Calculated properties

amorphous In-Ga oxide (In:Ga = 3:1), O atom (bonded to 2 In and 1 Ga; 3.69 Å from the defect) at an O vacancy holding one H (charge -1; as H on metal; the missing O was bonded to 2 In and 2 Ga; nearest metals Ga at 1.8 Å, In at 2.3 Å, In at 2.6 Å, Ga at 3.4 Å and Ga at 3.5 Å) by LAK on r2SCAN geometries (remark: such values missed their lab check; a learned potential made the glass; the structure isn't a minimum in HSE06; it may ionize in a larger cell; metals trap two of the electrons, and in HSE06 such forms are almost never as stable as charge +1; includes a lasting rearrangement of the glass) → C_Q (e²qQ/h) of ¹⁷O 5.10 MHz